{"compound": "orthorhombic ordered Sn0.5Ge0.25Si0.25", "space_group": "No. 25", "method": "LDA", "remark": "doubtful: it includes the strain energy of another functional's geometry", "ΔEf [eV/atom]": 0.11}